Simulation summary

Formula, Symmetry, Functional, Remark, Energy of mixing from CoSi and CoGe in the Pm-3m structure [meV/atom]
Co3Si2Ge, P-3m1, GGA-PBEsol, doubtful: the cell and its end members may not have kept one structure, 25.92